Calculations on SiH2Cl2 on an unpassivated Si(100) wafer surface, p(2×2) with buckled dimers (coverage 0.85 per nm², intact) with r2SCAN+rVV10 (remark: this method missed its lab check; at best metastable, as a reacted form is lower in r2SCAN+rVV10) yield an adsorption energy, negative when adsorption is favourable of -0.47 eV. Calculations on SiH4 adsorbed on α-cristobalite SiO2(101) with 2.4 –OSi(CH3)3 and 2.4 –OH per nm² (coverage 0.61 per nm², intact) with ωB97M-V//r2SCAN+rVV10 (remark: not checked against measurements; one of several forms of this termination) yield an adsorption energy, negative when adsorption is favourable of -0.34 eV. Calculations on CH2F2 adsorbed on fluorinated α-Al2O3(0001), with 15.3 bridging F per nm² (coverage 0.73 per nm², intact) with rev-vdW-DF2//r2SCAN+rVV10 (remark: not checked against measurements) yield an adsorption energy, negative when adsorption is favourable of -0.15 eV. Calculations on cyclo[C(CH2CH3)CH2CH2CHCHCH](ads) on Ru(10-11) with r2SCAN+rVV10//rev-vdW-DF2 (remark: the same calculation in rev-vdW-DF2 missed its lab check) yield a surface binding energy of the adsorbate, E_b (negative if bound) of -3.28 eV and a reaction energy of formation from gaseous CH4 and gaseous H2 of 5.36 eV.